Calculated properties

Al2BP3, (100)-oriented film, about 7 Å thick, orientation given in the ordered crystal's axes, with arsenic in place of the outermost phosphorus / LDA / EA: 4.74 eV